DFT results

crystal & symmetry & case & theory & remark & result \\
\hline
TiRuSi & Pnma & +2% uniaxial strain along [010], other dimensions held & GGA-PBEsol & doubtful: the average over energy may be far from the value at the Fermi level itself, and can even change the other way & electronic density of states near the Fermi level (within about 0.4 eV) 0.576 states/eV per atom \\
tetragonal Pd$_{6}$BiTe$_{2}$ & I4mm & - & GGA-PBEsol & without LO-TO splitting & top zone-centre optical mode 213 cm⁻¹ \\